{"formula": "WMoSi4", "sg": "Cmme", "xc": "DFT (PBEsol)", "volume per atom [A^3/atom]": 13.4}